DFT results

Formula  System  Functional  Remark  O 1s BE shift (initial state only) vs. mean O BE of the defect-free film [eV]  O 1s binding energy shift in the initial-state approximation, relative to the same atom without the defect [eV]
reduced-density amorphous InGaZnO4 (ρ = 5.24 g cm⁻³)  O atom (bonded to 1 In, 1 Ga and 2 Zn; 3.31 Å from the defect) at interstitial H (charge +1; as a hydroxyl; nearest metals Ga at 2.5 Å, Zn at 2.5 Å, Zn at 2.9 Å, In at 3.1 Å and In at 3.4 Å)  r²SCAN  not checked against measurements; a learned potential made the glass; without the cell's charged background, about 0.2 eV higher per unit of positive charge; with the core hole its sign may differ  -0.10  -0.22